Calculated properties

Calculations on the Ge–Ge bond-breaking reaction of N(CH3)4⁺/OH⁻ with GeH(GeH3)(OH)-GeH3, a cluster model for germanium, in water (1 M pre-complexed etchant, +3 explicit H2O, associative route) with ωB97M-V/SMD//B3LYP-D4 (remark: this method missed its lab check; the vibrations don't confirm a saddle) yield an Eel(TS2, Ge–Ge breaking) − Eel(separated reactants) of -6.0 kJ mol⁻¹.
With RPBE//r2SCAN+rVV10, we obtain for the reaction O-H* + Si(OMe)4 → O-Si(OMe)3* + MeOH (first ligand exchange) on OH-terminated α-cristobalite SiO2(101) with 4.9 OH nm⁻² as single silanols (simulation cell of area 1.63 nm²) (remark: not checked against measurements) a reactant adsorption energy (negative if bound) of 0.02 eV, an E_rxn (non-interacting reactants to non-interacting products) of -0.21 eV, a reaction energy at the best site found, after byproduct desorption and relative to the separated reactants of -0.20 eV, a ΔE (separated reactants → adsorbed products, before desorption) of 0.07 eV and an energy required to desorb the gaseous product of -0.28 eV.
With ωB97M-V/C-PCM//B3LYP-D4, we obtain for Si–Si bond breaking by HF attack on Si(OH)3-SiF3 in water (cluster model for Si) (microsolvated by 3 extra waters, 1 mol/L etchant, associative route) (remark: this method missed its lab check) a Gibbs free energy of the reactant complex relative to the separated reactants at 25 °C of 18.8 kJ mol⁻¹, a ΔG(separated reactants → TS1) for Si-F formation with 2 H transfers at 25 °C of 44.0 kJ mol⁻¹, a Gibbs free energy at 25 °C of adduct intermediate Int1 referenced to the infinitely separated reactants of 21.0 kJ mol⁻¹, a Gibbs free energy of TS2 (Si–Si bond cleavage) relative to the separated reactants at 25 °C of 47.0 kJ mol⁻¹, a Gibbs free energy of the second intermediate (bond cleaved, new group on the central atom) relative to the separated reactants at 25 °C of 13.2 kJ mol⁻¹ and a G(product complex) − G(separated reactants) at 25 °C of -127.2 kJ mol⁻¹.
Calculations on B on Ni's site in amorphous Ni60Nb40 (mean over sites) with RPBE on r2SCAN geometries (remark: the same calculation in r2SCAN missed its lab check; a learned potential made the glass; some hops differ from the host atom's; only 2 sites gave a value; sites were chosen for an easy hop of the host's atom) yield a vacancy-hop activation energy relative to Ni self-diffusion (migration barrier difference minus binding energy) of 0.10 eV.
With DD-RSH-CAM, we obtain for Ru(i) in cubic Ga7AlAs8 (F-43m) (alloy with an ordered atomic arrangement) (remark: a lower state may be missing; spin-orbit coupling matters here, and is left out; less sure for a partly filled d or f shell; this method missed its lab check) a (+1/0) defect level above the top of the valence band of 0.58 eV and a (+1/0) defect level below the bottom of the conduction band of 1.13 eV.
Calculations on Cd(Si) in orthorhombic IrSi (Pnma) (chemical-potential range limited by precipitation of the pure elements or by vacancies forming spontaneously, without other compounds as competing phases) with RPBE on r2SCAN geometries (remark: not checked against measurements) yield a Cd impurity formation energy in the Ir-rich limit, referenced to bulk Cd of 1.46 eV and a Cd impurity formation energy in the Si-rich limit, referenced to bulk Cd of 2.79 eV.
With DFT (r2SCAN), we obtain for Br-doped CdTe (F-43m, 9.0×10²⁰ cm⁻³, 6.25% of Te sites substituted) (ordered neutral dopants, r2SCAN+rVV10 lattice parameters of the pristine host, spin-orbit coupling neglected) (remark: the same calculation in HSE06 missed its lab check) a calculated doping-induced change in the separation of the host-like conduction and valence band edges of -0.086 eV.
Calculations on V_O defect in the interface region of Si2N2O on Si(001) (2.7 Å into a-Si2N2O from interface 1, 2 Si neighbors, EF = E_VBM(Si), O2 molecule reference) with hybrid DFT (HSE06) (remark: one site in one model; the defect moves or rebonds away from this site; not checked against measurements) yield a ΔHf (q = 0) of 4.63 eV.
With r2SCAN on r2SCAN+rVV10 geometries, we obtain for the adsorbed product of the step InMe3 → InMe2* + Me* on Mo(110), with half a layer of O in threefold hollows (2×1) (coverage 0.89 per nm²) (remark: the product may have lower forms) a surface work function in the presence of the adsorbate of 4.00 eV.
With harmonic transition-state theory on rev-vdW-DF2, we obtain for the reaction Co(iPr-amd)2* → Co(iPr-amd)* + iPr-amd* on Co/Si-terminated CoSi(100) precovered with 14.1 Si per nm² (1.56 nm² cell, iPr-amd: N,N'-diisopropylacetamidinate) (remark: this method missed its lab check on clean surfaces' barriers; the barrier may be far too high, as the path may not begin at the reactant's lowest pose; the path may rise further; only an estimate, as no saddle converged; may be too fast, as any rise to the separated fragments isn't counted) a log₁₀ of the forward rate constant kf (s⁻¹) at 200 °C of 6.4, a log₁₀ of the forward rate constant kf (s⁻¹) at 300 °C of 7.6, a log₁₀ of the forward rate constant kf (s⁻¹) at 400 °C of 8.3 and a reactive sticking coefficient at 300 °C (log10) of 0.0.
Calculations on orthorhombic NiAl3 (Pnma) (cementite-type structure, axes c < a < b, in tension along [010], other stresses relaxed) with RPBE yield a true stress σ at a tensile strain of 1% of 1.35 GPa, a true stress σ at a tensile strain of 2.5% of 3.56 GPa, a true stress σ at a tensile strain of 5% of 6.49 GPa, a true stress σ at a tensile strain of 7.5% of 8.21 GPa and a true stress σ at a tensile strain of 10% of 10.3 GPa.
With HSE06 ΔSCF on r2SCAN geometries, we obtain for the (v(O)–Zr(Y)) defect complex in cubic Y2O3 (Ia-3) (charge -1, on the Y site with 6 O at 2.25 to 2.33 Å, atom: Y with 5 O at 2.23 to 2.34 Å, 2.3 Å from the defect) (remark: such values missed their lab check, which had only other elements; the ground state's spin is unsure; less sure, as charge may have moved towards the hole) a ΔEB(Y 3d) relative to the same site in the perfect lattice of -0.88 eV and a ΔEB(Y 3d) relative to the perfect-crystal Y site average of -0.91 eV.
With hybrid DFT (HSE06), we obtain for the (O(i)–P(Si)) defect complex in β-Si3N4 (total spin moment of 0 μB in the +1 charge state and 1 μB in the 0 charge state, with a metastable structure in the +1 charge state) (remark: it has rearranged away from the named sites; the pair isn't bound at some charges; one vibration describes it poorly; from an extrapolated curve; such values missed their lab check) a dimensionless Huang–Rhys coupling constant S for the defect relaxing in charge state +1 from its charge 0 geometry of 20.
Calculations on the gas-phase dissociative electron attachment e⁻ + FeCp(CO) → Fe(CO)⁻ + Cp with CCSD(T)//ωB97X-D3(BJ) (remark: not checked against measurements; some of this molecule's thresholds have a large triples correction) yield a thermodynamic threshold energy at 0 K of 3.20 eV.
With RPBE on rescaled r2SCAN geometries, we obtain for vacancy-trapped boron in cubic V (Im-3m) (remark: not checked against measurements; run without spin, though r2SCAN would give the crystal moments) a log10 of the vacancy concentration per host atom required to trap 50% of the B at 100 °C of -28.7, a log10 of the vacancy concentration per host atom required to trap 50% of the B at 400 °C of -16.1 and a log10 of the vacancy concentration per host atom required to trap 50% of the B at 800 °C of -10.3.
Calculations on Be(Hf) in hafnon (HfSiO4) with r2SCAN with HSE06 band edges + a polaron self-interaction correction (remark: such peaks were too low in GaN) yield a PL band maximum ħω_max for radiative capture of a CBM electron in charge state -1 of 3.94 eV.